SiC (space group F-43m), screw-oriented perfect dislocation, Burgers vector 1/2⟨110⟩, line along ⟨110⟩, core structure: glide set, reconstructed with a double period, dipole array with cores 15 Å apart
functional: r2SCAN meta-GGA
remark: the same calculation in HSE06 missed its lab check
highest occupied electronic state referenced to the bulk valence band edge (bulk E_g = 1.72 eV): 0.28 eV
E_LUMO − E_VBM(bulk) (bulk E_g = 1.72 eV): 1.72 eV

AlN (space group P6_3mc), TSD with Burgers vector 1c, Burgers vector [0001], line along [0001], core structure: double 6 ring, with bonds between like atoms, dipole array with cores 19 Å apart
functional: r2SCAN meta-GGA
remark: the same calculation in HSE06 missed its lab check
highest occupied electronic state referenced to the bulk valence band edge (bulk E_g = 4.91 eV): 2.75 eV
E_LUMO − E_VBM(bulk) (bulk E_g = 4.91 eV): 4.59 eV

InN (space group P63mc), basal 30° Shockley partial, Burgers vector 1/3⟨1-100⟩, line along ⟨11-20⟩, glide plane (0001), core structure: glide set, unreconstructed, dipole array with cores 17 Å apart
functional: HSE06 on r2SCAN geometries
remark: this method missed its lab check; the cell has little or no gap, so it may not be converged; bands overlap or are partly filled
E_HOMO − E_VBM(bulk) over both dislocation cores, with bulk E_g = 0.68 eV: 1.48 eV
LUMO energy above the bulk valence-band edge, both cores considered, with a bulk bandgap of 0.68 eV: 1.48 eV

GaAs (space group F-43m), vacancy-type Frank partial dislocation, Burgers vector b = 1/3⟨111⟩, dislocation line ∥ ⟨110⟩, stacking fault plane (111), most stable core found, periodic dipole array, core–core distance 18 Å
functional: dielectric-dependent r2SCAN hybrid on r2SCAN geometries
remark: the same calculation in HSE06 missed its lab check
E_HOMO − E_VBM(bulk) over both dislocation cores, with bulk E_g = 1.37 eV: 0.09 eV
LUMO energy above the bulk valence-band edge, both cores considered, with a bulk bandgap of 1.37 eV: 1.23 eV

InAs (space group F-43m), Frank partial of vacancy type, Burgers vector 1/3⟨111⟩, line along ⟨110⟩, fault plane (111), lowest core structure found, dipole array with cores 16 Å apart
functional: r2SCAN meta-GGA
remark: the same calculation in HSE06 missed its lab check; the cell has little or no gap, so it may not be converged; bands overlap or are partly filled
E_HOMO − E_VBM(bulk) over both dislocation cores, with bulk E_g = 0.08 eV: 0.33 eV
LUMO energy above the bulk valence-band edge, both cores considered, with a bulk bandgap of 0.08 eV: 0.33 eV

GaP (space group F-43m), Shockley partial of 30° character, Burgers vector 1/6⟨112⟩, line along ⟨110⟩, glide plane (111), core structure: glide set, with its core atoms paired along the line, dipole array with cores 19 Å apart
functional: dielectric-dependent r2SCAN hybrid on r2SCAN geometries
remark: the same calculation in HSE06 missed its lab check
E_HOMO − E_VBM(bulk) over both dislocation cores, with bulk E_g = 2.35 eV: 0.33 eV
LUMO energy above the bulk valence-band edge, both cores considered, with a bulk bandgap of 2.35 eV: 1.99 eV

ZnO (space group P63mc), basal 30° Shockley partial, Burgers vector 1/3⟨1-100⟩, line along ⟨11-20⟩, glide plane (0001), core structure: glide set, unreconstructed, dipole array with cores 15 Å apart
functional: dielectric-dependent r2SCAN hybrid on r2SCAN geometries
remark: the same calculation in HSE06 missed its lab check
E_HOMO − E_VBM(bulk) over both dislocation cores, with bulk E_g = 3.36 eV: 1.06 eV
LUMO energy above the bulk valence-band edge, both cores considered, with a bulk bandgap of 3.36 eV: 3.09 eV

Si (space group Fd-3m), screw-oriented perfect dislocation, Burgers vector 1/2⟨110⟩, line along ⟨110⟩, core structure: shuffle set, in the middle of a six-membered ring, dipole array with cores 19 Å apart
functional: dielectric-dependent r2SCAN hybrid on r2SCAN geometries
remark: the same calculation in HSE06 missed its lab check
highest occupied electronic state referenced to the bulk valence band edge (bulk E_g = 1.14 eV): 0.26 eV
E_LUMO − E_VBM(bulk) (bulk E_g = 1.14 eV): 0.82 eV

Ge (space group Fd-3m), 60° perfect dislocation, Burgers vector 1/2⟨110⟩, line along ⟨110⟩, glide plane (111), core structure: shuffle set, reconstructed, split or spread over 6 Å, dipole array with cores 18 Å apart
functional: HSE06 on r2SCAN geometries
remark: this method missed its lab check; the cell has little or no gap, so it may not be converged; an electronic state is unsure
highest occupied electronic state referenced to the bulk valence band edge (bulk E_g = 0.77 eV): 0.15 eV
E_LUMO − E_VBM(bulk) (bulk E_g = 0.77 eV): 0.23 eV

C (space group Fd-3m), 90° Shockley partial, Burgers vector 1/6⟨112⟩, line along ⟨110⟩, glide plane (111), core structure: glide set, with the single-period reconstruction, dipole array with cores 12 Å apart
functional: HSE06 on r2SCAN geometries
remark: this method missed its lab check
highest occupied electronic state referenced to the bulk valence band edge (bulk E_g = 5.29 eV): 0.03 eV
E_LUMO − E_VBM(bulk) (bulk E_g = 5.29 eV): 4.73 eV

ZnSe (space group F-43m), vacancy-type Frank partial dislocation, Burgers vector b = 1/3⟨111⟩, dislocation line ∥ ⟨110⟩, stacking fault plane (111), most stable core found, periodic dipole array, core–core distance 17 Å
functional: dielectric-dependent r2SCAN hybrid on r2SCAN geometries
remark: the same calculation in HSE06 missed its lab check
E_HOMO − E_VBM(bulk) over both dislocation cores, with bulk E_g = 2.83 eV: 0.91 eV
LUMO energy above the bulk valence-band edge, both cores considered, with a bulk bandgap of 2.83 eV: 2.55 eV

CdTe (space group F-43m), Frank partial of interstitial type, Burgers vector 1/3⟨111⟩, line along ⟨110⟩, fault plane (111), lowest core structure found, dipole array with cores 24 Å apart
functional: dielectric-dependent r2SCAN hybrid on r2SCAN geometries
remark: the same calculation in HSE06 missed its lab check
E_HOMO − E_VBM(bulk) over both dislocation cores, with bulk E_g = 1.82 eV: 0.30 eV
LUMO energy above the bulk valence-band edge, both cores considered, with a bulk bandgap of 1.82 eV: 1.77 eV

ZnTe (space group F-43m), perfect a/2⟨110⟩ edge dislocation with a ⟨110⟩ line on {001}, b = 1/2⟨110⟩, ξ ∥ ⟨110⟩, (001) glide plane, most favourable core geometry identified, periodic array of dipoles with cores spaced 21 Å
functional: dielectric-dependent r2SCAN hybrid on r2SCAN geometries
remark: the same calculation in HSE06 missed its lab check; the crystal between the cell's cores is strongly sheared
E_HOMO − E_VBM(bulk) over both dislocation cores, with bulk E_g = 2.5 eV: 0.92 eV
LUMO energy above the bulk valence-band edge, both cores considered, with a bulk bandgap of 2.5 eV: 1.58 eV

GaSb (space group F-43m), Shockley partial of 90° character, Burgers vector 1/6⟨112⟩, line along ⟨110⟩, glide plane (111), core structure: glide set, with the single-period reconstruction, dipole array with cores 21 Å apart
functional: r2SCAN meta-GGA
remark: the same calculation in HSE06 missed its lab check; the cell has little or no gap, so it may not be converged; bands overlap or are partly filled
E_HOMO − E_VBM(bulk) over both dislocation cores, with bulk E_g = 0.42 eV: 0.04 eV
LUMO energy above the bulk valence-band edge, both cores considered, with a bulk bandgap of 0.42 eV: 0.03 eV